When substitutional Hf on the Y site in YNi2Zn3 (P6/mmm) (site fraction 1/6) is calculated with HSE06 hybrid DFT, the electronic density of states near the Fermi level (within about 0.4 eV) is 0.454 states/eV per atom.
We ran HSE06 hybrid DFT on a neutral Mo vacancy (next to 5 Al and 9 Mo) in Mo4Al3 (I4/mmm) (35-atom cell) and found that its electronic density of states near the Fermi level (within about 0.4 eV) is 0.350 states/eV per atom.